Formula  Symmetry  Functional  Hole mass (harmonic mean over directions) [m_e]
Cu₂Mg₂Ca₃As₄  P3̄m1  SCAN  0.138